First-principles data

According to RPBE on rescaled r2SCAN geometries, a free-standing (110) nanofilm (thickness 0.81 nm) of AlNi in Pm-3m, no. 221 (4 atomic layers) (remark: this method missed its lab check on elements' work functions) has a WF of 4.62 eV. At the ωB97X-D3(BJ) level, the reaction of WF6 with H2O2 to form W(OOH)F5 and HF in the gas phase shows a new W–O bond length in the first product of 1.94 angstrom, a W–O Mayer bond order in the first product (new bond) of 1.40, a Hirshfeld charge q(W) in the first product of 0.90 e, a r(H–F) for the bond formed in the second product of 0.93 angstrom and a Mayer bond order of the new H-F bond in the second product of 0.97. At the HSE06 on r2SCAN+rVV10 geometries level, a free-standing (110) film of 3 cation layers cut from cubic (Fm-3m) ZrO2 (bare, held to its symmetry) (remark: not checked against measurements) shows an energy of the uncleaved crystal above the bulk monoclinic phase (space group P21/c) of 169.9 meV per cation. According to PBEsol + Boltzmann transport with a constant mean free path, Nb5Te4 in I4/m, no. 87 (r2SCAN structure) (remark: the same calculation in r2SCAN missed its lab check; the mean Hall coefficient's sign depends on the scattering that is assumed) has a low-field ordinary Hall constant at 295 K for a field applied along the a direction (positive if hole-like) of 0.331 ×10⁻¹⁰ m³/C, an initial slope dρ_H/dB of the ordinary Hall resistivity at 295 K for B ∥ c (negative if electron-like) of 1.72 ×10⁻¹⁰ m³/C and a low-field ordinary Hall constant at 295 K, averaged over field directions (positive if hole-like) of 0.793 ×10⁻¹⁰ m³/C.